* cubic zinc sulfide, defect pair of an Al atom occupying a Zn lattice site and an interstitial H atom, 0 charge state, C_3v configuration: r2SCAN meta-GGA Al–H bond length at the defect (64-site supercell, single k-point) 1.637 Å, total spin magnetic moment 0 μB